Calculated properties

Cd$_{3}$ZnSr$_{2}$Ge$_{2}$Si$_{2}$ (C2, #5) by r2SCAN (remark: doubtful: the cell and its end members may not have kept one structure) => ΔE$_{mix}$ vs. I4mm SrZn$_{2}$GeSi and I4mm SrCd$_{2}$GeSi 12.18 meV per atom